First-principles data

We ran r2SCAN+rVV10 on a single Mn adatom at a close-packed step of Cu(100) and found that its energy at the step's foot relative to the terrace is -0.525 eV.